- Au2 Co3 Mn2 N1 Ni1 (space group Fmm2, orthorhombic), -0.75% (001) biaxial strain: r²SCAN+rVV10 density of states within about 0.2 eV of the Fermi energy 0.575 states/eV per atom, electron spin polarization in an energy window around EF -27.22 %, maximum site-projected spin moment 3.349 μB
- Ge3 Ti4 V1 (space group I4/mcm, tetragonal), -2.4% [110] uniaxial strain: GGA-PBEsol V/N 14.8 Å^3/atom
- monoclinic In2Ge2O7: PBE0 calculated band gap 4.53 eV [expt.: band gap 4.43 eV]
- Ge2 Si5 Sn3 (space group Imm2, orthorhombic): PET-MAD-S 1.6 (machine-learned potential) formation enthalpy 0.11 eV/atom
- TaIn2O4 (space group Imma): r²SCAN formation enthalpy -1.94 eV/atom
- C4H6N2Se4 (space group P-1, triclinic), pressurized to 1 GPa: r²SCAN+D3(BJ) calculated band gap 0.78 eV
- Fe2 P2 U1 (space group P4/nmm, tetragonal): r²SCAN (remark: doubtful: the cell isn't fully relaxed) density of states within about 0.2 eV of the Fermi energy 1.253 states/eV per atom, electron spin polarization in an energy window around EF 35.74 %, maximum site-projected spin moment 1.970 μB
- Al2 Ir3 Mn1 (space group P-3m1, trigonal), parallel (FM) spin order: DFT-LDA magnetic moment 0.67 μ_B/atom
- VHf2SSe5 (space group Cm): r²SCAN+D3(BJ) unit-cell parameter a 13.73 Å, lattice parameter b 3.620 Å, unit-cell edge length c 8.691 Å, theoretical density 6.699 g/cc, average nearest-neighbor distance 2.551 Å, interaxial angle β in the conventional cell 106.7 degrees
- Ba2Au4Zn3Ga (space group P-4m2), +4.5% biaxial strain in the (001) plane: GGA-PBEsol V/N 22.7 Å^3/atom
- Ga4AlBN4Sb2 (space group Cm): GGA-PBEsol density of states within about 0.4 eV of the Fermi energy 0.196 states/eV per atom
- Ti3Pt2NiSi3 (space group Imm2): HSE calculated minimum direct energy gap 1.353 eV